Q: What does r2SCAN give for Mo substituting for Si at the Σ11 (113)[1-10] symmetric tilt grain boundary in fluorite CoSi2 (substituting for Si 1.4 Å from the boundary plane, one solute atom per 0.94 nm²) (remark: not checked against measurements)?
A: The segregation energy relative to a substitutional site in bulk CoSi2 (negative = favorable segregation) is 0.16 eV.